Computed values

compound  symmetry  case  method  result
Pd6AlSb  Cmmm  -  PET-OMAD-S (machine-learned potential)  shear modulus (Hill average) 65.66 GPa; Young's modulus (Hill average) 174.5 GPa; highest zone-centre vibration of the computed cell 232.1 cm⁻¹; energy relative to the P4/mmm order 0.011 meV/atom; Poisson's ratio (Hill average) 0.329; longitudinal speed of sound in a polycrystal 4.862 km/s
Ca2CdPt4Ge3  P-4m2  -  MACE-MPA-0 (machine-learned potential)  shear modulus (Hill average) 15.87 GPa; Young's modulus (Hill average) 44.87 GPa; elastic constant C11 102.7 GPa; elastic constant C12 63.88 GPa; elastic constant C13 91.61 GPa; elastic constant C33 130.3 GPa
HfV3Pb2C2  P3m1  -  PET-OMAD-S (machine-learned potential)  shear modulus (Hill average) 67.71 GPa; Young's modulus (Hill average) 173.4 GPa; elastic constant C11 233.0 GPa; elastic constant C12 85.39 GPa; elastic constant C13 84.24 GPa; elastic constant C33 213.5 GPa
GdTaS4  C2/c  -  SevenNet-0 (machine-learned potential)  shear modulus (Hill average) 19.48 GPa; Young's modulus (Hill average) 52.36 GPa; Poisson's ratio (Hill average) 0.344; longitudinal speed of sound in a polycrystal 3.768 km/s; transverse speed of sound in a polycrystal 1.839 km/s; elastic Debye temperature 218.2 K
Sn3PtNi12  P4/mmm  -  MACE-MPA-0 (machine-learned potential)  shear modulus (Hill average) 80.65 GPa; Young's modulus (Hill average) 210.1 GPa; elastic constant C11 257.7 GPa; elastic constant C12 137.6 GPa; elastic constant C13 142.1 GPa; elastic constant C33 238.0 GPa
W2AlInS8  C2/m  C2/m ordering, 100% unlike pairs  SevenNet-0 (machine-learned potential)  shear modulus (Hill average) 24.60 GPa; Young's modulus (Hill average) 65.07 GPa; highest zone-centre vibration of the computed cell 418.3 cm⁻¹; energy relative to the Cm order -0.246 meV/atom; Poisson's ratio (Hill average) 0.323; longitudinal speed of sound in a polycrystal 4.313 km/s
Sr2Zn4Ga3Sn  P-4m2  -  PET-MAD-S 1.6 (machine-learned potential)  shear modulus (Hill average) 30.69 GPa; Young's modulus (Hill average) 77.48 GPa; elastic constant C11 95.52 GPa; elastic constant C12 21.09 GPa; elastic constant C13 41.30 GPa; elastic constant C33 92.83 GPa
NbCo3Si4  R3  -  PET-OMat-S (machine-learned potential)  shear modulus (Hill average) 59.47 GPa; Young's modulus (Hill average) 159.2 GPa; elastic constant C11 243.4 GPa; elastic constant C12 119.5 GPa; elastic constant C13 122.5 GPa; elastic constant C33 263.7 GPa
Mg2ZnBN3  P6_3/mmc  -  AM05  shear modulus (Hill average) 37.21 GPa; Young's modulus (Hill average) 101.0 GPa; elastic constant C11 181.9 GPa; elastic constant C12 98.57 GPa; elastic constant C13 62.42 GPa
ScCrIr6  P4/mmm  -  SevenNet-l3i5 (machine-learned potential)  shear modulus (Hill average) 130.6 GPa; Young's modulus (Hill average) 344.1 GPa; elastic constant C11 506.4 GPa; elastic constant C12 168.1 GPa; elastic constant C13 262.7 GPa; elastic constant C33 434.7 GPa
NbZrN2  C2/m  -  PET-OMat-S (machine-learned potential)  shear modulus (Hill average) 102.3 GPa; Young's modulus (Hill average) 270.9 GPa; Poisson's ratio (Hill average) 0.324; longitudinal speed of sound in a polycrystal 7.190 km/s; transverse speed of sound in a polycrystal 3.668 km/s; elastic Debye temperature 540.9 K
Cs2Ag2HfS4  C222  -  PET-MAD-S 1.6 (machine-learned potential)  shear modulus (Hill average) 13.65 GPa; Young's modulus (Hill average) 34.61 GPa; Poisson's ratio (Hill average) 0.267; longitudinal speed of sound in a polycrystal 2.942 km/s; transverse speed of sound in a polycrystal 1.658 km/s; elastic Debye temperature 178.1 K